Q: What does PBEsol give for elpasolite Cs₂AgSbCl₆ (strained +1.8% in shear between [110] and [001])?
A: The E_strain is 0.271 meV per atom and the shear component of the stress tensor is 0.160 GPa.

Task: estimate the MACE-MPA-0+D3(BJ) (machine-learned potential) result for intermetallic Na₂MgSn [P6₃/mmc, no. 194] (uniaxial [0001] strain of +1%).
Answer: E_strain 0.351 meV per atom and longitudinal stress in uniaxial tension (+) or compression (−) 0.425 GPa

Q: What does PET-OMat-S (machine-learned potential) give for the zirconium tungsten germanide Zr₂WGe₆ [C222, no. 21] (strained +4.5% in shear between [100] and [010])?
A: The E_strain is 9.522 meV per atom and the shear component of the stress tensor is 3.903 GPa.

Q: What does PBE give for the lead hafnium niobium oxide Pb₂HfNbO₆ [P4/mmm, no. 123] (uniaxial [001] strain of +0.5%) (remark: doubtful: it includes the strain energy of another functional's geometry)?
A: The E_strain is -1.153 meV per atom.

Q: What does PET-OMAD-S (machine-learned potential) give for TiTaSiGe [Pmmm, no. 47] (uniaxial [100] strain of -2%)?
A: The E_strain is 2.297 meV per atom and the longitudinal stress in uniaxial tension (+) or compression (−) is -2.358 GPa.

Task: estimate the SCAN result for Mg4SSeTe2 [P-42m] (-0.5% biaxial strain in the (001) plane).
Answer: E_strain 0.218 meV per atom and average in-plane stress (tensile positive) -0.225 GPa

Q: What does PET-OMAD-S (machine-learned potential) give for the zirconium molybdenum nitride ZrMo₅N₆ [C2/m, no. 12] (under biaxial strain of +1.6% in the (001) plane, other dimensions fixed)?
A: The E_strain is 10.76 meV per atom and the average in-plane stress (tensile positive) is 10.19 GPa.

Task: estimate the r2SCAN+D3(BJ) result for antiperovskite Ca₃SnO (strained +3.6% in shear between [001] and [110]).
Answer: E_strain 5.121 meV per atom and shear component of the stress tensor 2.065 GPa

Task: estimate the PET-OMat-S (machine-learned potential) result for the strontium copper oxide Sr₂CuO₃ [Immm, no. 71] (ε_biax = -2.4% in the (001) plane).
Answer: E_strain 9.862 meV per atom and average in-plane stress (tensile positive) -4.676 GPa

Task: estimate the PBEsol result for ordered Sn₀.₂₅Ge₀.₇₅Te [C2/m, no. 12] (uniaxial [001] strain of -0.8%).
Answer: E_strain 0.434 meV per atom and longitudinal stress in uniaxial tension (+) or compression (−) -0.601 GPa

Task: estimate the PBEsol result for chalcopyrite CuInSe2 [I-42d] (+1.5% biaxial strain in the (001) plane).
Answer: E_strain 1.929 meV per atom and average in-plane stress (tensile positive) 0.895 GPa

Q: What does PBEsol give for SnSi₆C₇ [R3m, no. 160] (ε_biax = -2% in the (0001) plane)?
A: The E_strain is 15.46 meV per atom and the average in-plane stress (tensile positive) is -11.49 GPa.